Calculated properties

Within r²SCAN+rVV10+SOC, substitutional Pb on the Mg site (Pb_Mg) in Sn2Mg2Ca2Ba [R-3m] (1 in 8) (remark: doubtful: it includes the strain energy of another functional's geometry) is found to have a substitution energy E_sub of 0.34 eV.